MgPb₃Sn₂Te₆ (space group P3m1) by vdW-DF2 → frequency of the lowest Γ-point optical mode (negative values denote imaginary frequencies) -40.63 cm^-1
PtPd₂Ga (space group P4/mmm) by PET-OMat-S (machine-learned potential) → frequency of the lowest Γ-point optical mode (negative values denote imaginary frequencies) 98.26 cm^-1
CH₃F₂NOS (space group P1̄), at 2 GPa by r2SCAN+D3(BJ) → frequency of the lowest Γ-point optical mode (negative values denote imaginary frequencies) 42.43 cm^-1
CO₂-III by HSE06+D3 → frequency of the lowest Γ-point optical mode (negative values denote imaginary frequencies) 58.83 cm^-1